R-3 MgTiO3(01-12) on R-3m SnSb2Te4(0001), fit 2 by r2SCAN+rVV10 with HSE06 band edges → valence offset (film less substrate) -2.70 eV, conduction offset (film less substrate) 2.35 eV
P63/mmc Zr(0001) on P-6m2 WC(11-20) by r2SCAN+rVV10 → work of separation 4.96 J/m², shortest distance across 2.12 Å, contact potential -0.469 eV
R-3c Ga2O3(0001) on Fm-3m BaF2(111) by r2SCAN+rVV10 → work of separation 0.825 J/m², shortest distance across 1.94 Å, interface dipole 1.04 eV
Cmcm La3TaO7(110) on R-3m RbPrSe2(0001) by r2SCAN+rVV10 with HSE06 band edges (remark: 4f levels left out) → valence offset (film less substrate) -0.425 eV, conduction offset (film less substrate) 1.99 eV
Ag₂F(01-11) (P-3m1)/Ba₂ZnSb₂(110) (Ibam) interface by r2SCAN+rVV10 → shortest distance across 2.42 Å, interface dipole 2.28 eV
Si₂CN₄(100) (Aea2)/Cu₂CdSiTe₄(110) (I-42m) interface by r2SCAN+rVV10 → work of separation 0.445 J/m², shortest distance across 1.91 Å, interface dipole 0.172 eV
Ge/Ge₀.₈₁₂₅Si₀.₁₈₇₅ heterojunction (substrate: Si₀.₇₅Ge₀.₂₅(110)) by HSE06 with spin–orbit coupling → electron barrier from the first layer into the second -0.0361 eV, hole barrier from the first layer into the second 0.205 eV, computed first layer's gap 0.432 eV, computed second layer's gap 0.601 eV
Fm-3m BaS(100) on P42/mnm FeGa3(001) by r2SCAN+rVV10 with HSE06 band edges → valence offset (film less substrate) -1.68 eV, conduction offset (film less substrate) 0.463 eV
ScPt₃(110) (Pm-3m) on top of BN(110) (F-43m), coincidence cell 2 by r2SCAN+rVV10 with HSE06 band edges (remark: this method failed a lab check: a barrier's change between two metals on one substrate) → electron barrier 3.06 eV, hole barrier 2.73 eV
Co(0001) in contact with rhombohedral perovskite-type LaAlO₃(10−14) by r2SCAN+rVV10 with HSE06 band edges → electron barrier 1.49 eV
ScSb(100) (Fm-3m)/AgIn₅Se₈(001) (P-42m) interface by r2SCAN+rVV10 → shortest distance across 2.83 Å, interface dipole -0.231 eV
TaGe₂(10-10) (P6₂22)/Cu(111) (Fm-3m) interface, coincidence cell 2 by r2SCAN+rVV10 → work of separation 2.69 J/m², shortest distance across 2.45 Å, contact potential -0.969 eV
TiAl₃(001) (I4/mmm)/Nb₅Se₄(110) (I4/m) interface by r2SCAN+rVV10 → work of separation 1.94 J/m², shortest distance across 2.49 Å, contact potential 0.529 eV
CaPdF₆(01-12) (R-3)/BaAl₂O₄(0001) (P6₃22) interface, coincidence cell 2 by r2SCAN+rVV10 → work of separation 1.08 J/m², shortest distance across 1.70 Å, interface dipole 1.05 eV
W(110) (Im-3m)/BaAl₂Te₄(100) (P4/nbm) interface by r2SCAN+rVV10 → shortest distance across 2.63 Å, interface dipole -0.266 eV
HfO₂(001) (Pbca)/Sc₂O₃(100) (Ia-3) interface by r2SCAN+rVV10 → work of separation 2.10 J/m², shortest distance across 2.03 Å, interface dipole 0.565 eV
TiN(110)/monolayer PtSe₂ by r2SCAN+rVV10 (remark: the sheet didn't stay whole) → unrelaxed work of separation 1.57 J/m², spacing 2.49 Å, work function of the contact 3.10 eV, change of vacuum level on adding the sheet 1.71 eV
MgO(100) (Fm-3m)/SiC₂N₄(100) (Pn-3m) interface by r2SCAN+rVV10 → shortest distance across 1.67 Å, interface dipole -3.57 eV
Pb(111) (Fm-3m)/Rb₂SnCl₆(111) (Fm-3m) interface by r2SCAN+rVV10 (remark: this method failed a lab check: work of separation) → work of separation 0.291 J/m²
PbTi₃O₇(001) (P2₁/m)/NaYS₂(0001) (R-3m) heterointerface by r2SCAN+rVV10 with HSE06 band edges → valence offset (film less substrate) -0.975 eV, conduction offset (film less substrate) -0.870 eV
SrBi₂O₄(100) (C2/m)/RbNdS₂(10-14) (R-3m) heterointerface by r2SCAN+rVV10 with HSE06 band edges (remark: 4f levels left out) → valence offset (film less substrate) -0.376 eV, conduction offset (film less substrate) 0.0823 eV
Bi₂Al₄O₉(100) (Pbam)/WSe₂(0001) (P6₃/mmc) heterointerface by r2SCAN+rVV10 with HSE06 band edges → valence offset (film less substrate) -0.614 eV, conduction offset (film less substrate) 1.83 eV
ThP(100) (Fm-3m)/BaAu₂P₄(011) (Fddd) interface by r2SCAN+rVV10 → shortest distance across 2.48 Å, interface dipole -1.67 eV
Im-3m V(110) on P-4m2 AlInAs2(100) [zincblende (110)] by r2SCAN+rVV10 → shortest distance across 2.49 Å, interface dipole 0.721 eV
P63/mmc Nb2AlC(0001) on F-43m AlAs(110) by r2SCAN+rVV10 (remark: this method failed a lab check: work of separation) → work of separation 2.92 J/m²
Ga₂O₃(01-12) (R-3c)/ZrO₂(001) (P4₂/nmc) heterointerface by r2SCAN+rVV10 with HSE06 band edges → valence offset (film less substrate) 0.297 eV, conduction offset (film less substrate) -0.761 eV; vs experimental value: the interface of ZrO2 with Ga2O3: valence band offset 0.3 eV (ZrO2's edge is the higher, single crystal, ZrO2 by ALD, XPS Kraut method); the interface of ZrO2 with Ga2O3 (β): conduction band offset 1.2 eV (in size, (-201) face, ZrO2 by ALD)
a-BYO₃/4H-SiC stack by DFT (r2SCAN) (remark: a learned potential made the glass) → insulator density 3.87 g/cm³, insulator's optical permittivity 3.10
NaScO₂(10-14) (R-3m)/Rb₂O(110) (Fm-3m) heterointerface by r2SCAN+rVV10 with HSE06 band edges → valence offset (film less substrate) -0.431 eV, conduction offset (film less substrate) 2.61 eV
MgAl₂Se₄(0001) (R-3m)/GeSb₂Te₄(0001) (R-3m) interface by r2SCAN+rVV10 → work of separation 0.219 J/m², shortest distance across 3.84 Å, interface dipole -0.0703 eV
InAs₀.₂₅P₀.₀₆₂₅Sb₀.₆₈₇₅/InAs₀.₀₆₂₅P₀.₁₈₇₅Sb₀.₇₅ heterojunction (substrate: InP₀.₂₅Sb₀.₇₅(001)) by HSE06 with spin–orbit coupling (remark: a layer has next to no gap) → electron barrier from the first layer into the second 0.118 eV, hole barrier from the first layer into the second -0.0129 eV, computed first layer's gap 0.0198 eV, computed second layer's gap 0.125 eV
PtAs₂(100) (Pa-3)/BiOBr(001) (P4/nmm) heterointerface by r2SCAN+rVV10 with HSE06 band edges → valence offset (film less substrate) 2.48 eV, conduction offset (film less substrate) 0.404 eV
Fm-3m Ar(111) on Fm-3m HfO2(111) by r2SCAN+rVV10 → work of separation 0.207 J/m², shortest distance across 3.61 Å, interface dipole -0.302 eV